First-principles data

- adsorbate-free Ru(0001), surface Ru atom (bonded to 9 Ru, and to C and Zr of the adsorbate; 0.2 Å above the adsorbate-free surface's top heavy atom) beside intact adsorbed ZrCp(NMe2)3, adsorbate coverage of 0.99 per nm²: r2SCAN ΔSCF on r2SCAN+rVV10 geometries (remark: its lab check passed, but had no case like this; partly dissociated, with a bond stretched by over 18%) Ru 3d5/2 BE (vs. E_F, one-point calibration to experiment) 279.68 eV, Ru 3d5/2 relative binding energy (substrate line set to zero) -0.32 eV, ΔBE_initial(Ru 3d5/2) vs. substrate peak -0.36 eV, relaxation contribution to the Ru 3d5/2 chemical shift with respect to the substrate peak 0.04 eV